DFT results

aqueous oxidation of the Si-Si bond of Si(OSiH3)2(SiH3)-SiH3 (a cluster model of silicon under its native oxide) by H2O2, 3 extra explicit H2O, [etchant] = 1 M, multistep oxidation pathway | ωB97M-V/C-PCM//B3LYP-D4 (remark: this method missed its lab check; in ωB97M-V/SMD it lies below a neighboring minimum, so is no barrier from that side) | Gibbs energy of the first transition state relative to the separated reactants (Si-O forms and H transfer, 25 °C): 72.6 kJ/mol